Simulation summary

Compound & Symmetry & Method & V/N [Å3/atom] \\
\hline
Y5SbBi4 & I4/m & DFT (PBEsol) & 30.0 \\
Ir4In3Sn3 & P2/m & DFT (r2SCAN) & 19.5 \\